Calculated properties

crystal, symmetry, functional, result
Pd₆InBi₁₁ intermetallic, "C2, no. 5", DFT (r2SCAN), density 10.85 g/cm³; energy above competing phases 22 meV/atom; cohesive energy 3.12 eV/atom; states at Fermi level 0.41 per eV per atom
La₁₂Pd₂₄Zn₈Ga intermetallic, "Pm3̄m, no. 221", DFT (r2SCAN), density 8.74 g/cm³; energy above competing phases 32 meV/atom; cohesive energy 4.35 eV/atom; states at Fermi level 0.33 per eV per atom
Li₂MgZnP₂ (lithium magnesium zinc phosphide), "I4̄2d, no. 122", DFT (r2SCAN), density 2.74 g/cm³; energy above competing phases 16 meV/atom; cohesive energy 2.95 eV/atom
Sc₃ZrGaSi₂Te, "Cmcm, no. 63", DFT (r2SCAN), density 4.88 g/cm³; energy above competing phases 26 meV/atom; cohesive energy 4.98 eV/atom; states at Fermi level 0.54 per eV per atom